According to rev-vdW-DF2, the reaction CO2* → CO* + O* on Sc/Si-terminated ScSi(010) (axes c < a < b) (remark: the saddle has no imaginary mode on a rigid slab) has a d(C–O) at the transition state for the bond being cleaved of 1.54 angstrom, a net QTAIM charge on the adsorbate in the transition state of -2.08 e and a zero-point vibrational energy correction to the forward reaction barrier of -0.05 eV.